Computed values

LiBiO₃ (Pccn)
functional: hybrid DFT (HSE06)
calculated energy gap: 1.68 eV
lab value: band gap = 1.63 eV